Computed values

crystal  space group  functional  E_f [eV per atom]
PbPd(CN)4  P2/c  r2SCAN+rVV10  0.32
orthorhombic Cs2PbAs2  Ibam, #72  r2SCAN+rVV10  -0.45